We ran optPBE-vdW on Y2NiGe6 (Amm2) and found that its electronic density of states near the Fermi level (within about 0.2 eV) is 0.269 states/eV per atom.

We ran HSE06 hybrid DFT on a (010) slab of LaYIrGa (slab thickness of about 10 Å, indexed in the ordered cell, Ga atoms nearest the surface replaced with Al) and found that its electronic density of states near the Fermi level (within about 0.2 eV) is 0.591 states/eV per atom.

When a ScTiNi(001) slab (Pnma) (11.0 Å thick) is calculated with DFT (PBEsol), the electronic density of states near the Fermi level (within about 0.2 eV) is 1.136 states/eV per atom.

When Pd2AuZn (Fm-3m) is calculated with vdW-DF3-opt1, the electronic density of states near the Fermi level (within about 0.2 eV) is 0.272 states/eV per atom and the ⟨v_F⟩ is 7.483 10⁵ m/s.

When a (100) slab of YAu (~11 Å thick, outermost Au replaced by Co) is calculated with DFT-LDA, the electronic density of states near the Fermi level (within about 0.2 eV) is 0.820 states/eV per atom, the spin polarisation near the Fermi level is -8.69 % and the maximum local spin moment is 0.838 μ_B.

When a Hf3Se4(010) slab (C2/m) (8.9 Å thick) is calculated with r2SCAN meta-GGA, the electronic density of states near the Fermi level (within about 0.2 eV) is 0.525 states/eV per atom.

When a (110) slab of Sr2Ni3 (~9 Å thick, outermost Sr replaced by La) is calculated with vdW-DF2, the electronic density of states near the Fermi level (within about 0.2 eV) is 0.624 states/eV per atom.

When Zr2TiN (P63/mmc) is calculated with HISS, the electronic density of states near the Fermi level (within about 0.2 eV) is 0.399 states/eV per atom.

When a (110) slab of Sr5MgIn4 (~9 Å thick, outermost In replaced by Al) is calculated with HSE06 hybrid DFT, the electronic density of states near the Fermi level (within about 0.2 eV) is 0.610 states/eV per atom.

We ran r2SCAN meta-GGA on a Fe5PtPd3Ni(110) slab (P4mm) (7.5 Å thick) and found that its electronic density of states near the Fermi level (within about 0.2 eV) is 0.689 states/eV per atom, its spin polarisation near the Fermi level is -66.00 % and its maximum local spin moment is 3.416 μ_B.

We ran HSE06+D3(BJ) on an isolated sheet of PdV2Te6 (C2/m) (number of layers: 1) and found that its electronic density of states near the Fermi level (within about 0.2 eV) is 0.319 states/eV per atom, its spin polarisation near the Fermi level is 29.50 % and its maximum local spin moment is 1.958 μ_B.

We ran r²SCAN+SOC on CuAuSn (I4/mmm) and found that its electronic density of states near the Fermi level (within about 0.2 eV) is 0.286 states/eV per atom.

When Pt5Ni4 (C2/m) is calculated with mBEEF, the electronic density of states near the Fermi level (within about 0.2 eV) is 0.841 states/eV per atom, the spin polarisation near the Fermi level is -39.16 % and the maximum local spin moment is 1.108 μ_B.

When a RhCu5(101) slab (P4/mmm) (10.0 Å thick) is calculated with optPBE-vdW, the electronic density of states near the Fermi level (within about 0.2 eV) is 0.629 states/eV per atom.

We ran DFT (PBEsol) on a (110) slab of Zr3Fe2Cu (~9 Å thick, outermost Cu replaced by Ag) and found that its electronic density of states near the Fermi level (within about 0.2 eV) is 0.855 states/eV per atom.

When a Cu7GaSi2(100) slab (I4/mmm) (7.9 Å thick) is calculated with HSE06 hybrid DFT, the electronic density of states near the Fermi level (within about 0.2 eV) is 0.276 states/eV per atom.